Calculated properties

| crystal | method | remark | ΔE_ads from the free atom (negative = exothermic) [eV] |
|---|---|---|---|
| single Ru adatom on Cu(100) with Pd in a quarter of its top layer | r2SCAN+rVV10 | this method missed its lab check on metal adatoms; the added element's arrangement is assumed | -3.790 |